HISS predicts that N-vacancy defect near the interface between Al2O3 and GaN(0001) (N-face GaN(000-1)/Al2O3, interface no. 2, 0.9 Å on the GaN side) (remark: one site in one model; one charge is only metastable; includes a wider rearrangement of the stack; the same calculation in HSE06 missed its lab check) has a +1/0 CTL relative to the GaN VBM of 4.30 eV.

r2SCAN predicts that an O vacancy with added H near the interface of SiO2 on GaN(1-100) (0.7 Å into the amorphous SiO2 from interface 1) (remark: one site in one model; one charge is only metastable; the passivant doesn't stay bonded at the defect; the same calculation in HSE06 missed its lab check) has a +3/+1 CTL relative to the GaN VBM of -0.09 eV.

r2SCAN gives an N dangling bond (backed by three Ga) near the interface of Si3N4 on the polar faces of GaN (N-face GaN(000-1)/Si3N4, interface no. 2, 1.1 Å on the GaN side) (remark: one site in one model; the same calculation in HSE06 failed its lab check on Si and SiC) a 0/-1 CTL relative to the GaN VBM of 0.90 eV.

HISS predicts that N substituting for O near the interface of Al2SiO5 on GaN(0001) (amorphous Al2SiO5 side of interface 1, 0.8 Å in, GaN Ga face (0001), bonded to 2 Al + 1 Ga) (remark: one site in one model; not converged with the cell's size; the same calculation in HSE06 missed its lab check) has a +2/0 CTL relative to the GaN VBM of 1.57 eV.

r2SCAN gives H_i near the HfO2/GaN(0001) interface (N-face (000-1) GaN/amorphous HfO2 interface 2, 4.6 Å on the a-HfO2 side, bonded to 1 O in charge state +1, to 3 Hf in charge state -1) (remark: one site in one model; the same calculation in HSE06 missed its lab check) a +1/-1 CTL relative to the GaN VBM of 2.18 eV.

TASK predicts that interstitial H near the pseudomorphic Al0.5Ga0.5N/GaN(0001) interface (defect 2.7 Å deep in GaN from interface 1, gallium face (0001) in contact with Al0.5Ga0.5N, attached to 1 N when its charge is +1 and 3 Ga when it is -1) (remark: one site in one model; one charge is only metastable; the same calculation in HSE06 missed its lab check) has a +1/0 CTL relative to the GaN VBM of 3.39 eV.